Formula & Symmetry & Case & Functional & Remark & Result \\
\hline
N2 adsorbed on Ru(0001) precovered with 1.9 chd per nm² & - & 1.59 nm² cell, chd: 1,3-cyclohexadiene & RPBE//rev-vdW-DF2 & the same calculation in rev-vdW-DF2 missed its lab check on clean surfaces; the clean surface's cell may differ in width & change in adsorption energy from the clean surface (positive if weaker) 0.12 eV \\
β-gallia & C2/m, #12 & substitutional C on the O site next to substitutional Ge on the Ga site, charge 0, at a 3-fold site of O and a 4-fold site of Ga, C1 symmetry, local vibrational mode: the highest of 2, mainly a stretch of Ge-C & RPBE at r2SCAN's lattice & its lab check passed, but had no case like this & harmonic wavenumber 900 cm-1 \\
bare wurtzite ZnO(10-10) & - & ordered monolayer of the carboxylic acid C12H24O3 (R-COOH → RCOO* + H*, R = 11-hydroxyundecyl, H* on a surface anion), 3.98 molecules per nm², 2 per cell & r2SCAN+rVV10 on rev-vdW-DF2 geometries & not checked against measurements & reaction energy per molecule (from the uncoated surface and the gas, negative if favourable) -3.19 eV \\
a-GaZnO (Ga:Zn = 2:1) & - & O atom (neighbours Ga at 1.82 Å (which has 5 O), Ga at 1.82 Å (4 O), Zn at 1.98 Å (4 O); 2.67 Å from the defect) at interstitial H (charge -1; as H on metal; nearest metals Ga at 1.5 Å, Zn at 2.4 Å, Ga at 2.5 Å, Ga at 2.9 Å and Ga at 3.3 Å) & LAK ΔSCF on r2SCAN geometries & not checked against measurements; a learned potential made the glass; usually not the lowest form at this charge; without the cell's charged background, about 0.2 eV higher per unit of positive charge & core-level O 1s binding-energy shift (relative to its element's mean in the defect-free film) -0.21 eV \\
m-ZrO₂ (1̄11) slab in vacuum (P21/c, 6 cation layers) & - & with 2 H2O taken up on each face, doped with 1 Si for Zr per 44 Å² cell, dopants in the outermost cation layer & one-shot HSE06 on r2SCAN+rVV10 orbitals and geometries & not checked against measurements; includes a lasting rearrangement of the host; sensitive to the arrangement of H; the k-mesh can miss a band edge & ionisation energy (face near the dopants) 8.11 eV; ionisation energy (far face) 7.35 eV; electron affinity (face near the dopants) 2.70 eV; electron affinity (far face) 1.94 eV; calculated band gap (counting any surface states) 5.4 eV \\
ordered Ga₀.₈₇₅Al₀.₁₂₅As & F4̄3m, #216 & B interstitial, chemically ordered alloy & DD-RSH-CAM & a lower state may be missing; spin-orbit coupling matters here, and is left out; a charge may not be stable; the guest may have taken a host atom's site; this method missed its lab check & transition level above valence band (+3/+1) 0.05 eV; transition level below conduction band (+3/+1) 1.66 eV \\
m-ZrO₂ (1̄11) slab in vacuum (P21/c, 6 cation layers) & - & bare, doped with 1 N for O and 1 F for O per 44 Å² cell, dopants in the middle layers & r2SCAN+rVV10 & not checked against measurements; the k-mesh can miss a band edge & ionisation energy (face with the higher vacuum level) 6.84 eV; ionisation energy (face with the lower vacuum level) 6.73 eV; electron affinity (face with the higher vacuum level) 3.02 eV; electron affinity (face with the lower vacuum level) 2.90 eV; calculated band gap (counting any surface states) 3.8 eV \\
ligand-exchange equilibrium [Cd(C₂H₇NO)(H₂O)₄]²⁺ + C₂H₇NO ⇌ [Cd(C₂H₇NO)₂(H₂O)₂]²⁺ + 2 H₂O in water & - & ligand, in any protonation state: ethanolamine & DLPNO-CCSD(T)/CBS//B3LYP-D4 plus ωB97M-V/SMD solvation with no outer waters & the same calculation in ωB97M-V/SMD missed its lab check; the method's mean absolute error on like measurements is 9.5 log units & log10 of the binding constant at 25 °C 6.3 \\